HfSi2 (Cmcm), interstitial O next to a vacancy of Hf | RPBE (remark: not checked against measurements) | relative formation energy of O (most stable site = 0) under extreme Hf-rich conditions, at which a native defect forms at no energy cost: 2.08 eV | relative formation energy of O (most stable site = 0) under extreme Si-rich conditions, at which a native defect forms at no energy cost: 0.00 eV | formation energy relative to the most stable O site, at the midpoint of the chemical potential range: 0.79 eV
rhombohedral CaSi2 (calcium disilicide) (R-3m), O–vacancy defect pair (O_{i}–V_{Si}), V_Si on 6c, nearest neighbor of the site Si at 2.38 Å | r2SCAN meta-GGA (remark: not checked against measurements) | relative formation energy of O (most stable site = 0) under extreme Ca-rich conditions, at which a native defect forms at no energy cost: 0.13 eV | relative formation energy of O (most stable site = 0) under extreme Si-rich conditions, at which a native defect forms at no energy cost: 1.53 eV | formation energy relative to the most stable O site, at the midpoint of the chemical potential range: 0.83 eV